Simulation summary

adsorbate-free Ir (111) facet, surface Ir atom (bonded to 9 Ir, and to 2 N of the adsorbate; 0.3 Å above the adsorbate-free surface's top heavy atom) beside the adsorbed product of the step N2H4 → NH2* + NH2* (N2H4 dissociates at its N-N bond), θ = 0.98 nm⁻² by PBEsol ΔSCF on r²SCAN+rVV10 geometries (remark: the product may have lower forms) => Ir 4f7/2 core-level binding energy (CLBE, Fermi-level reference, aligned to one measured peak) 60.95 eV, Ir 4f7/2 relative binding energy (substrate line set to zero) 0.14 eV